Simulation summary

## orthorhombic Ru₂PtCuAl₂ [Cmmm], V_Al⁰, periodic cell with 24 atoms
r²SCAN results
electronic density of states near the Fermi level (within about 0.4 eV): 0.886 states/eV per atom

## cubic Nb₉Mo₇ [Pm3̄m]
r2SCAN+SOC results
electronic density of states near the Fermi level (within about 0.4 eV): 0.750 states/eV per atom

## Nb2MoAl9 [C2/m], Ga substituting for Al (site 5 of 5), 1 in 27
BLYP results
remark: doubtful: the cells may differ in a second way, such as a distortion that only some of them made, so their differences needn't come from the stated change
electronic density of states near the Fermi level (within about 0.4 eV): 0.256 states/eV per atom
total spin magnetic moment of the cell: 0.004 μB
largest single-site spin moment (m_max): 0.000 μB

## tetragonal Ca₈PdAu₅ [I4̄], Nᵢ⁰, periodic cell with 28 atoms
rSCAN results
electronic density of states near the Fermi level (within about 0.4 eV): 0.496 states/eV per atom